{"formula": "hexagonal Ta2AlC", "sg": "No. 194", "case": "lithium diffusion via vacancies, substitutional on the Al site, paired with V_Al", "xc": "RPBE on r2SCAN geometries", "remark": "the same calculation in r2SCAN missed its lab check", "activation energy of diffusion at a fixed vacancy concentration [eV]": 0.92}
{"formula": "hexagonal NbN", "sg": "No. 187", "case": "palladium diffusion via vacancies, substitutional on the N site, paired with V_N", "xc": "PBEsol on r2SCAN geometries", "remark": "the same calculation in r2SCAN missed its lab check; an upper bound", "activation energy of diffusion at a fixed vacancy concentration [eV]": 2.26}
{"formula": "cubic Mo3Si", "sg": "No. 223", "case": "vanadium diffusion via vacancies, substitutional on the Mo site, paired with V_Mo", "xc": "optB86b-vdW on r2SCAN geometries", "remark": "the same calculation in r2SCAN missed its lab check", "activation energy of diffusion at a fixed vacancy concentration [eV]": 2.87}
{"formula": "orthorhombic RhSi", "sg": "No. 62", "case": "chromium diffusion via vacancies, at a Rh lattice site with a paired Rh vacancy, cell axes ordered b < a < c", "xc": "RPBE on r2SCAN geometries", "remark": "the same calculation in r2SCAN missed its lab check; an upper bound", "activation energy of diffusion at a fixed vacancy concentration [eV]": 2.52}
{"formula": "Ta2C", "sg": "P-3m1", "case": "Nb migration by the vacancy mechanism, on Ta's site, paired with a vacancy of Ta", "xc": "PBEsol on r2SCAN geometries", "remark": "the same calculation in r2SCAN missed its lab check", "activation energy of diffusion at a fixed vacancy concentration [eV]": 3.10}
{"formula": "TaN", "sg": "P-62m", "case": "Be migration by the vacancy mechanism, on Ta's site, paired with a vacancy of Ta", "xc": "optB86b-vdW on r2SCAN geometries", "remark": "the same calculation in r2SCAN missed its lab check; may not be converged with the cell's size", "activation energy of diffusion at a fixed vacancy concentration [eV]": 4.05}
{"formula": "OsAl", "sg": "Pm-3m", "case": "W migration by the vacancy mechanism, starting from W on Os's site and a vacancy of Os, whose lowest pair has W moved to Al's site", "xc": "optB86b-vdW on r2SCAN geometries", "remark": "the same calculation in r2SCAN missed its lab check; may not be converged with the cell's size; an upper bound", "activation energy of diffusion at a fixed vacancy concentration [eV]": 2.55}
{"formula": "hexagonal VN", "sg": "No. 187", "case": "gallium diffusion via vacancies, substitutional on the N site, paired with V_N", "xc": "DFT-r2SCAN", "remark": "this method missed its lab check; a structure wasn't relaxed in its final electronic state; an upper bound", "activation energy of diffusion at a fixed vacancy concentration [eV]": 2.83}
{"formula": "TiC", "sg": "Fm-3m", "case": "Rh migration by the vacancy mechanism, on C's site, paired with a vacancy of C", "xc": "optB86b-vdW on r2SCAN geometries", "remark": "the same calculation in r2SCAN missed its lab check", "activation energy of diffusion at a fixed vacancy concentration [eV]": 2.10}
{"formula": "orthorhombic TiSi", "sg": "No. 62", "case": "gallium diffusion via vacancies, on the Si site, paired with a V_Si, axes b < c < a", "xc": "PBEsol on r2SCAN geometries", "remark": "the same calculation in r2SCAN missed its lab check", "activation energy of diffusion at a fixed vacancy concentration [eV]": 2.91}
{"formula": "hexagonal Pd2Si", "sg": "No. 189", "case": "niobium diffusion via vacancies, substitutional on the Pd site, paired with V_Pd", "xc": "DFT-r2SCAN", "remark": "this method missed its lab check", "activation energy of diffusion at a fixed vacancy concentration [eV]": 1.68}
{"formula": "hexagonal NbB2", "sg": "No. 191", "case": "scandium diffusion via vacancies, substitutional on the Nb site, paired with V_Nb", "xc": "DFT-r2SCAN", "remark": "this method missed its lab check; the ideal crystal is unstable in this method", "activation energy of diffusion at a fixed vacancy concentration [eV]": 6.13}